Calculated properties

Calculations on Pt4ZrS5Se5 in #156 with r²SCAN+D3(BJ) yield a ρ of 7.638 g/cc, a mean nearest-neighbour (NN) spacing of 2.476 angstrom, a lattice parameter along the a axis of 3.649 angstrom, a cell parameter along the c axis of 26.90 angstrom and an average of the 6 shortest interatomic distances from the Pt site of 2.454 angstrom.

Calculations on wolframite-type magnesium molybdate with r²SCAN+rVV10 yield a ρ of 4.732 g/cc, a mean nearest-neighbour (NN) spacing of 1.853 angstrom, a lattice parameter along the a axis of 4.675 angstrom, a unit cell dimension b of 5.677 angstrom, a cell parameter along the c axis of 4.873 angstrom and an interaxial angle β in the conventional cell of 90.08 °.

Calculations on Pb4Si3C in #156 with DFT-r2SCAN yield a ρ of 7.089 g/cc, a mean nearest-neighbour (NN) spacing of 2.462 angstrom, a lattice parameter along the a axis of 4.227 angstrom, a cell parameter along the c axis of 14.00 angstrom and an average distance from the Pb site to its first coordination shell of 2.644 angstrom.

With DFT-r2SCAN, we obtain for Nb4CN in #65 a ρ of 7.880 g/cc, a mean nearest-neighbour (NN) spacing of 2.134 angstrom, a lattice parameter along the a axis of 7.242 angstrom, a unit cell dimension b of 7.331 angstrom, a cell parameter along the c axis of 3.157 angstrom and an average of the 3 shortest interatomic distances from the Nb site of 2.167 angstrom.